## Rb2LiSb in Cmcm
rMGGAC results
median photon energy of the optical transitions: 3.575 eV